According to B2GP-PLYP-D3(BJ)//ωB97X-D3(BJ), the gas-phase dissociative electron attachment e⁻ + Mo(NtBu)2Br2 → Mo(NtBu)Br2 + NtBu⁻ (remark: not checked against measurements; the double hybrid and the other functionals disagree) has a thermochemical onset at 0 K of 4.94 eV.